Mo1 Re1 S4 (Cm, no. 8), two-dimensional structure, 1 layer thick; rev-vdW-DF2; work function Φ: 4.74 eV
Au1 Li2 Mg3 (P$\bar{3}$m1, no. 164), neutral lithium antisite on the magnesium site (Li$_{Mg}$) (14-fold site), 36-atom supercell, referenced to the pure elements; PET-OMAD-S (machine-learned potential); ΔE$_f$: 0.14 eV